Formula & System & Method & Remark & Isotropic hyperfine constant A$_{iso}$ of ²³Na [MHz] & ²³Na axial hyperfine parameter b (with A∥ = a + 2b) [MHz] \\
\hline
GaN (gallium mononitride) & Na-for-Ga substitution, charge +1, spin 3/2, about C3v symmetry, nucleus: Na with 4 N at 2.22 to 2.23 Å, part of the defect, 2.23 Å from the atom with the most spin & HSE & the isotropic part lacks core polarization & -15.9 & -1.91 \\